Simulation summary

| Compound | Space group | Case | Method | Result |
|---|---|---|---|---|
| MgZnSe2 | P3m1 | - | DFT (r2SCAN) | directional harmonic mean hole mass ⟨1/m_h*⟩⁻¹ 0.410 m_e |
| rhombohedral ordered Ge0.25Si0.75 | R3m | (0001) plane strained biaxially by +2.4% | MACE-MPA-0 (machine-learned potential) | mean atomic volume 21.9 Å3/atom |